formula; system; functional; remark; In 3d XPS BE shift variability between sites where the probed atom is In (1 SD, n = 8) [eV]
amorphous indium-zinc oxide (1:1 In:Zn); metal atom (of those within 4 Å) whose 1s level changes most at interstitial H (charge +1); r2SCAN ΔSCF; "not checked against measurements; a learned potential made the glass; most sites include a lasting rearrangement of the glass"; 0.13